Computed values

## LaYAl₂O₆ (I4̄2m, #121)
r²SCAN results
effective mass of electrons: 0.62 m_0

## ZnPtF₆ (R3̄, #148)
WC results
effective mass of electrons: 3.37 m_0

## Sr2OF2 (Cmmm)
PBE results
effective mass of electrons: 0.55 m_0

## Al₂SeS (P3m1, #156)
PBE+D3(BJ) results
effective mass of electrons: 0.53 m_0

## Ba₃SnTi₂O₉ (Amm2, #38)
PBE+U results
effective mass of electrons: 0.89 m_0

## WMo₃S₈ (Pmm2, #25), ε_biax = -1% in the (010) plane
PBE+D3(BJ) results
remark: doubtful
effective mass of electrons: 0.66 m_0

## RbAgIn₂Br₈ (P1̄, #2)
r²SCAN results
effective mass of electrons: 0.41 m_0

## InB2Sb2As (Imm2)
RPBE results
remark: doubtful
effective mass of electrons: 0.16 m_0